Computed values

crystal & space group & method & volume [Å³ per atom] \\
\hline
orthorhombic La2Pt8P & Amm2, no. 38 & GGA-PBEsol & 18.2 \\